DFT results

[rev-vdW-DF2] HgP2 (P63/mmc): volume = 23 Å³ per atom